Computed values

reaction Rh(Me-amd)(CO)2* → Rh(Me-amd)(CO)* + CO* on Rh(111) precovered with 1.9 Me-amd per nm², 1.57 nm² cell, Me-amd: N,N'-dimethylacetamidinate; r²SCAN+rVV10//rev-vdW-DF2 (remark: the same calculation in rev-vdW-DF2 missed its lab check on clean surfaces' barriers; the slab's lower magnetic state isn't used; it binds differently on the clean surface); energy of the transition state less that on the clean surface, both relative to the gas: 0.47 eV
reaction IrCp(CO)2* + O* → Ir(cyclo[CCHCHCHCH])(CO)2* + OH* on Ir(111) precovered with 7.4 O per nm², A = 1.61 nm²; optB88-vdW//rev-vdW-DF2 (remark: the same calculation in rev-vdW-DF2 missed its lab check on clean surfaces' barriers; it binds differently on the clean surface; the clean surface's cell may differ in width); energy of the transition state less that on the clean surface, both relative to the gas: 2.45 eV
reaction MoCp2Cl2* → MoCpCl2* + (Cp)* on Mo(110) precovered with 9.1 NH per nm², A = 1.75 nm²; RPBE//rev-vdW-DF2 (remark: the layer has a lower arrangement that the search missed; the layer rearranges into a higher form than its reference, and a lower one may exist; the clean surface's value is doubtful; the clean surface was searched harder than the layer; only an estimate, as no saddle converged; it binds differently on the clean surface); energy of the transition state less that on the clean surface, both relative to the gas: 2.38 eV
the reaction HCOOH* → COOH* + H* on Ru(10-15) precovered with 1.2 dmpd per nm², 1.69 nm² cell, dmpd: 2,4-dimethylpentadienyl; rev-vdW-DF2 (remark: this method missed its lab check on clean surfaces' barriers; the clean surface was searched harder than the layer; the clean surface's cell may differ in width; the clean surface's value is doubtful); energy of the transition state less that on the clean surface, both relative to the gas: 0.26 eV
reaction Ru(tmm)(CO)3* → Ru(CH2C(CH)CH2)(CO)3* + H* on Al-terminated RuAl(100) precovered with 14.9 Al per nm², 1.61 nm² cell, tmm: trimethylenemethane; rev-vdW-DF2 (remark: this method missed its lab check on clean surfaces' barriers; the surface itself rearranges; the layer is metastable; a lower path, on which other bonds change too, may exist; it binds differently on the clean surface); energy of the transition state less that on the clean surface, both relative to the gas: 0.14 eV
the reaction Ni(CH2CHCH2)(Cp)* → Ni(cyclo[CCHCHCHCH])(CH2CHCH2)* + H* on Ni/Si-terminated NiSi(111) precovered with 3.5 CH3 per nm², 1.16 nm² cell; rev-vdW-DF2 (remark: this method missed its lab check on clean surfaces' barriers; the barrier may be far too high, as the path may not begin at the reactant's lowest pose; the layer rearranges into a higher form than its reference, and a lower one may exist; it binds differently on the clean surface); energy of the transition state less that on the clean surface, both relative to the gas: 0.88 eV
the reaction Co(tmeda)Cl2* → Co(CH3N(CH2)CH2CH2N(CH3)CH3)Cl2* + H* on Si-terminated CoSi2(111) precovered with 2.7 N(CH3)2 per nm², 1.49 nm² cell, tmeda: tetramethylethylenediamine; optB88-vdW//rev-vdW-DF2 (remark: the same calculation in rev-vdW-DF2 missed its lab check on clean surfaces' barriers; the clean surface was searched harder than the layer; it binds differently on the clean surface; further bonds break past the saddle); energy of the transition state less that on the clean surface, both relative to the gas: 1.05 eV
the reaction Ni(CH2CHCH2)(Cp)* → Ni(CH2CHCH)(Cp)* + H* on Al/Ni-terminated NiAl(110) precovered with 3.0 (Cp) per nm², 1.64 nm² cell; optB88-vdW//rev-vdW-DF2 (remark: the same calculation in rev-vdW-DF2 missed its lab check on clean surfaces' barriers; the barrier may be too high, as the path starts above the reactants' lowest state; the clean surface was searched harder than the layer; the clean surface's cell may differ in width); energy of the transition state less that on the clean surface, both relative to the gas: 0.57 eV
reaction Cu(P(CH3)3)(acac)* → Cu(acac)* + P(CH3)3* on Al-terminated θ-CuAl2(001) precovered with 1.6 acac per nm², 1.83 nm² cell, acac: acetylacetonate; rev-vdW-DF2 (remark: this method missed its lab check on clean surfaces' barriers; the saddle has no imaginary mode on a rigid slab; the surface itself rearranges; the clean surface's value is doubtful); energy of the transition state less that on the clean surface, both relative to the gas: 0.08 eV
the reaction HI* → H* + I* on Ru/Si-terminated CsCl-type RuSi(110) precovered with 5.1 I per nm², 0.97 nm² cell; RPBE//rev-vdW-DF2 (remark: the clean surface's value is doubtful); energy of the transition state less that on the clean surface, both relative to the gas: 0.60 eV
reaction ScCp2Cl* → Sc(cyclo[CCHCHCHCH])CpCl* + H* on Al/Sc-terminated Al3Sc(111) precovered with 3.4 CH3CH(CH2)CH3 per nm², A = 2.03 nm²; rev-vdW-DF2 (remark: this method missed its lab check on clean surfaces' barriers; it binds differently on the clean surface); energy of the transition state less that on the clean surface, both relative to the gas: 1.87 eV
SiH2I2(ads) → SiHI2(ads) + H(ads) on Si-terminated tetragonal WSi2(112), CO-precovered at 9.6 nm⁻², A = 1.24 nm²; RPBE//rev-vdW-DF2 (remark: the layer has a lower arrangement that the search missed; the surface itself rearranges; counts from the reactant's rearranged layer; the search may have missed a lower arrangement of the layer; may include a further rebuilding of the surface; the layer is metastable; only an estimate, as no saddle converged; it binds differently on the clean surface; the top lies below the separated reactants or products); energy of the transition state less that on the clean surface, both relative to the gas: 1.37 eV